[transition-state theory on rev-vdW-DF2//r2SCAN+rVV10] AlN(0001), with NH2 on three in four of the top Al atoms and NH3 on the rest, reaction N-H* + SiMe2(NMe2)2 → N-SiMe2(NMe2)* + HNMe2 (SiMe2(NMe2)2 = bis(dimethylamino)dimethylsilane), 1.00 nm² cell, gas at 10 Pa (remark: this method missed its lab check on sticking probabilities; the polar slab has an unscreened field): Arrhenius activation energy of the reaction from the adsorbed state (250 °C) = 2.49 eV, log10 of the rate constant of the reaction from the adsorbed state in s⁻¹ (250 °C) = -15.1, log10 of the reaction probability per collision (250 °C) = -28.9
[RPBE//rev-vdW-DF2] the reaction Al(C2H5)2* + NiCl2* → Al(C2H5)2Cl* + NiCl* on Al/Ni-terminated NiAl(110) (remark: the saddle is only one stage's, and another may be higher; DFT didn't follow the whole path): activation barrier from the separately adsorbed reactants = 0.53 eV
[LAK on r2SCAN geometries] low-density amorphous InGaZnO4 (4.75 g/cm³), In atom (bonded to 6 O at 2.15 to 2.27 Å), defect-free, quenched sample 1 (remark: such values missed their lab check, which had only other elements; a learned potential made the glass): quadrupole coupling C_Q of ¹¹⁵In = 156 MHz
[r2SCAN on r2SCAN+rVV10 geometries] bare Ru(0001), surface Ru atom (bonded to H and 9 Ru; level with the adsorbate-free surface's top heavy atom; one of 3 alike) beside the adsorbed product of the step Pt(MeCp)Me3 → C9H15Pt* + H* (Pt(MeCp)Me3 dissociates at a C-H bond of the ring's methyl), coverage 0.99 per nm² (remark: the product may have lower forms): Bader charge of Ru (ground state) = 0.00 e, Bader charge of Ru (with the core hole, counting its charge) = -0.28 e, range of the initial-state Ru 3d5/2 shifts over the like atoms (highest less lowest) = 0.07 eV
[rev-vdW-DF2//r2SCAN+rVV10] α-cristobalite SiO2(101) with single silanols (one OH per surface Si) at 4.9 per nm², reaction O-H* + SiMe3(NC4H8) → O-SiMe3* + pyrrolidine (first ligand exchange), 1.63 nm² cell (remark: not checked against measurements): adsorption energy before reaction (negative if bound) = -1.01 eV, reaction energy (from the separated reactants to the separated products) = -0.76 eV, reaction energy (from the separated reactants to the separated products, at the best site found) = -0.87 eV
[r2SCAN+rVV10] P21/c monoclinic phase of HfO2 with Ga dopants on 12.5% of cation sites and Nb co-dopants on 12.5%, stress-free, one quasi-random Hf24Ga4Nb4O64 cell (remark: not checked against measurements): mean optical permittivity = 4.77
[PBEsol ΔSCF on r2SCAN+rVV10 geometries] bare, unpassivated (0001) surface of the α polymorph of Al2O3, O atom (bonded to H and C) of intact adsorbed EtCOOH, coverage 0.73 per nm² (remark: not checked against measurements; at best metastable, as a reacted form is lower; less sure, as electrons probably drifted into a level that the hole pulls down): core-level O 1s binding-energy shift (relative to O bonded to H and C in gaseous EtCOOH) = 0.92 eV
[r2SCAN+rVV10//rev-vdW-DF2] reaction Ta((CH3)3CNH)(NH2)* → Ta((CH3)3CNH)(NH)* + H* on N-terminated ε-TaN(10-11) (remark: the same calculation in rev-vdW-DF2 missed its lab check): activation barrier from the adsorbed reactant = 1.01 eV
[ωB97M-V/C-PCM//B3LYP-D4] aqueous-phase scission of the silicon–nitrogen bond in Si(OH)3-NHBH2 (a molecular model for SiBN) by HF, 3 further explicit waters, etchant at 1 mol/L, associative path (remark: this method missed its lab check; the change with temperature is unreliable; ωB97M-V's Si-N barriers are far below those from measured etch rates): log10 of the Eyring rate per bond in s⁻¹ (80 °C, 1 mol/L of etchant) = -0.6
[transition-state theory on rev-vdW-DF2//r2SCAN+rVV10] bare W(110), (cyclopentadienyl)tris(dimethylamido)hafnium adsorbed on a full inhibitor layer of benzenethiol (bound by PhSH → C6H5* + S* + ½ H2; 2.0 per nm²), less one molecule per cell,, 1.48 nm² cell (remark: not checked against measurements; with estimated vibrations): Arrhenius activation energy of molecular desorption (250 °C) = 1.51 eV, log10 of the rate constant of molecular desorption in s⁻¹ (150 °C) = 6.0, log10 of the rate constant of molecular desorption in s⁻¹ (250 °C) = 9.5, log10 of the rate constant of molecular desorption in s⁻¹ (350 °C) = 11.8
[r2SCAN meta-GGA] amorphous In-Ga-Zn oxide (In:Ga:Zn = 5:1:6), H atom (of a hydroxyl; nearest O at 0.968 and 2.09 Å; its O has Zn at 2.03 Å (which has 6 O), In at 2.16 Å (5 O)) at interstitial H (charge -1; as a hydroxyl; nearest metals Zn at 2.5 Å, In at 2.6 Å, In at 2.6 Å, Ga at 2.7 Å and Zn at 2.9 Å) (remark: such values missed their lab check, which had only other elements; a learned potential made the glass; it may ionize in a larger cell; metals trap two of the electrons, and in HSE06 such forms are almost never as stable as charge +1): quadrupole coupling C_Q of ²H = 0.287 MHz, field-gradient asymmetry η = 0.05
[r2SCAN meta-GGA] zinc-blende BP [F-43m], interstitial Li: Bader charge of the Li atom (defect charge +1) = 0.83 e
[DFT-LDA] wurtzite-type GaN with beryllium substituted on 16.7% and zirconium on 16.7% of the cation sites, stress-free, one quasi-random Ga32Be8Zr8N48 cell (remark: not checked against measurements): lattice constant a = 3.181 Å, lattice constant c = 5.034 Å
[B2GP-PLYP-D3(BJ)//ωB97X-D3(BJ)] the gas-phase ion-pair formation e⁻ + SiH3F → SiH3⁺ + F⁻ + e⁻ (remark: not checked against measurements): thermochemical threshold energy at 0 K = 11.06 eV
[scalar-relativistic PBE0] isolated neutral Mn–Ru diatomic system, lowest electronic state found, classical scattering by the repulsive part of the potential, by centre-of-mass energy (remark: not checked against measurements): momentum-transfer cross section (at 100 eV) = 3.58 Å², momentum-transfer cross section (at 300 eV) = 2.34 Å², momentum-transfer cross section (at 1000 eV) = 1.35 Å², momentum-transfer cross section (at 3000 eV) = 0.719 Å²
[RPBE//rev-vdW-DF2] CH3Cl adsorbed on Al/Rh-terminated RhAl(110) (remark: the same calculation in rev-vdW-DF2 missed its lab check): adsorption energy (negative if bound) = 0.09 eV, formation energy (against CH4(g), HCl(g) and H2(g)) = 1.03 eV
[HSE06 ΔSCF on r2SCAN+rVV10 geometries] hydroxylated monoclinic HfO2(-111) surface (2.3 terminal OH/nm², 2.3 bridging OH/nm²), N atom (bonded to N) of intact adsorbed N2O, coverage 0.76 per nm² (remark: not checked against measurements; less sure, as electrons probably drifted into a level that the hole pulls down): core-level N 1s binding-energy shift (relative to N bonded to N in gaseous N2O) = -1.08 eV
[DD-PBE0] F dopant at the O site of amorphous In-Zn-O with cation ratio In:Zn = 2:1 (remark: a learned potential made the glass; not checked against measurements; only 8 of 16 sites gave a value; some sites trap no further electrons; some of its traps are shallow in r2SCAN, and may ionise in a larger cell): standard deviation over sites of the transition level (+1/-1) = 0.32 eV
[r2SCAN-D4//PBE0-D3(BJ)] gas-phase reaction GaHI2 → GaHI + I (remark: not checked against measurements): bond dissociation enthalpy at 298 K = 285.5 kJ/mol
[r2SCAN+rVV10] Y,Nb co-doped antipolar orthorhombic Pbca HfO2 with 6.25% Y and 6.25% Nb on the cation sites, stress-free, one quasi-random Hf28Y2Nb2O64 cell (remark: not checked against measurements): shortest edge of the pseudocubic cell = 5.003 Å, middle edge of the pseudocubic cell = 5.060 Å, longest edge of the pseudocubic cell = 5.226 Å
[PBEsol + Kubo-Greenwood] amorphous Ta48Al12C40 (a-Ta48Al12C40), melt-quenched, atoms at rest (remark: the same calculation in r2SCAN missed its lab check on glasses; some light atoms bonded to each other; one sample is partly crystalline; a learned potential made the glass): residual resistivity = 202 μΩ cm
[transition-state theory on r2SCAN+rVV10] amorphous Si3N4 film surface with NH2 and NH site densities of 4.3 and 4.3 nm⁻², respectively, reaction N-H* + Ru(EtCp)2 → N-Ru(EtCp)* + EtCpH (Ru(EtCp)2 = bis(ethylcyclopentadienyl)ruthenium) at a full inhibitor layer of HCOOH (bound by HCOOH + NH2* → CHO2* + NH3; 4.3 per nm²), 1.16 nm² cell, gas at 10 Pa (remark: not checked against measurements; its edge-sharing tetrahedra may be unusually reactive; one patch of a glass that a learned potential made; the slab has a lower form; with estimated vibrations): Arrhenius activation energy of the reaction from the adsorbed state (250 °C) = 2.84 eV, log10 of the prefactor of the reaction from the adsorbed state in s⁻¹ (250 °C) = 12.9, log10 of the rate constant of the reaction from the adsorbed state in s⁻¹ (250 °C) = -14.4, log10 of the reverse rate constant in s⁻¹ (250 °C) = 4.5, Arrhenius activation energy of desorption of the gaseous product (250 °C) = 1.32 eV, log10 of the prefactor of desorption of the gaseous product in s⁻¹ (250 °C) = 18.4
[ωB97M-V//ωB97X-D3(BJ)] Br⁺ elimination from HOBr⁺ in vacuum to yield OH (remark: not checked against measurements): dissociation energy at 0 K = 3.27 eV
[r2SCAN on r2SCAN+rVV10 geometries] (111) face of TiN with a full O adlayer, one-third H-capped, occupying the positions of the missing next N layer, surface Ti atom (bonded to 3 O, and to O and 2 Cl of the adsorbate; 1.1 Å above the adsorbate-free surface's top heavy atom) beside intact adsorbed MoOCl4, coverage 1.08 per nm² (remark: an idealized termination; a bond of the surface opens; may include a change of magnetic state): Bader charge of Ti (with the core hole, counting its charge) = 1.61 e, local spin moment of Ti (with the core hole) = 1.85 μB